r2SCAN gives SrW₆S₈ [R3̄, rhombohedral] a reflectance (450 nm) of 40 %, a reflectance (550 nm) of 39 %, a reflectance (633 nm) of 35 % and a reflectance (650 nm) of 34 %.
r2SCAN predicts that BaCaAl [I4mm, tetragonal] has a reflectance (450 nm) of 48 %, a reflectance (550 nm) of 54 %, a reflectance (633 nm) of 61 % and a reflectance (650 nm) of 62 %.
r2SCAN predicts that TiNbSn₄ [I4/mcm, tetragonal] has a reflectance (450 nm) of 47 %, a reflectance (550 nm) of 48 %, a reflectance (633 nm) of 50 % and a reflectance (650 nm) of 51 %.
r2SCAN predicts that Ca₃NiPt₈ [R3̄m, rhombohedral] has a reflectance (450 nm) of 53 %, a reflectance (550 nm) of 62 %, a reflectance (633 nm) of 65 % and a reflectance (650 nm) of 65 %.